Simulation summary

C18H16Cl2N4O2S2 (space group P-1)
functional: r2SCAN+rVV10
gap slope with pressure: -77.2 meV/GPa
calculated gap slope with log volume: 0.94 eV
calculated least direct gap slope with log volume: 0.84 eV
hydrostatic bulk modulus: 12.2 GPa